First-principles data

With HSE06, we obtain for Ba6GaBiSb (space group P-6) a calculated energy gap of 0.00 eV.

With PBEsol+DMFT, we obtain for a neutral vacant sulfur site (Va_S) (site 3 of 4) in WVS2Se2 (space group P3m1) (36-atom supercell) a maximum long-time d-shell magnetic moment in the paramagnetic phase of 0.694 μB and a largest instantaneous d-electron local moment of 1.901 μB.

Calculations on LaNi2GeSb (space group P4/nmm) with PET-OMat-S (machine-learned potential) yield a lowest Γ-point phonon frequency excluding acoustic modes (imaginary reported as negative) of 37.84 cm-1.

With MGGAC, we obtain for the (100) surface of MgHg4SeTe4 (space group Imm2) (9.1 Å film) an electron affinity of 3.96 eV.